Simulation summary

Task: estimate the r²SCAN+rVV10 result for Bi₂F₇ (P2₁/m).
Answer: hole density of states mass 2.0 m_e, effective density of valence states at 300 K 7.3e+19 per cm³ and distance to the next valence band 0.01 eV